Simulation summary

r2SCAN meta-GGA run on GaAs (gallium arsenide) (F-43m, no. 216), O in an interstitial site at the As core of the perfect 60° dislocation, Burgers vector 1/2⟨110⟩, line along ⟨110⟩, glide plane (111), core structure: glide set, with a 5/7 ring and a single period, one defect per 16.0 Å of line (remark: this method missed its lab check in Si) finished: segregation energy to the dislocation with EF at VBM + 0.16 eV, sign chosen so that positive means attraction = 1.62 eV, segregation energy to the dislocation with EF at VBM + 0.72 eV, sign chosen so that positive means attraction = 1.06 eV
HSE06 on r2SCAN geometries run on SiC (silicon carbide) (F-43m, no. 216), P substituting for C at an undissociated screw dislocation, Burgers vector 1/2⟨110⟩, line along ⟨110⟩, core structure: glide set, reconstructed with a double period, one defect per 12.3 Å of line (remark: the same calculation in r2SCAN missed its lab check in Si) finished: segregation energy to the dislocation with EF at VBM + 0.49 eV, sign chosen so that positive means attraction = 1.40 eV, segregation energy to the dislocation with EF at VBM + 2.23 eV, sign chosen so that positive means attraction = 1.40 eV
r2SCAN meta-GGA run on Si (silicon) (Fd-3m, no. 227), interstitial He at the perfect screw dislocation, Burgers vector 1/2⟨110⟩, line along ⟨110⟩, core structure: glide set, reconstructed with a double period, one defect per 15.4 Å of line (remark: this method missed its lab check; the clean core has a lower form, which was corrected for) finished: segregation energy to the dislocation with EF at VBM + 0.21 eV, sign chosen so that positive means attraction = 0.65 eV, segregation energy to the dislocation with EF at VBM + 0.57 eV, sign chosen so that positive means attraction = 0.65 eV
r2SCAN meta-GGA run on InP (F-43m), Ni on In's site at the P core of the perfect 60° dislocation, Burgers vector 1/2⟨110⟩, line along ⟨110⟩, glide plane (111), core structure: glide set, with a 5/7 ring and a single period, one defect per 16.7 Å of line (remark: this method missed its lab check in Si; includes the potential of a charged line, which depends on the cell) finished: segregation energy to the dislocation with EF at VBM + 0.53 eV, sign chosen so that positive means attraction = 1.04 eV, segregation energy to the dislocation with EF at VBM + 0.89 eV, sign chosen so that positive means attraction = 0.37 eV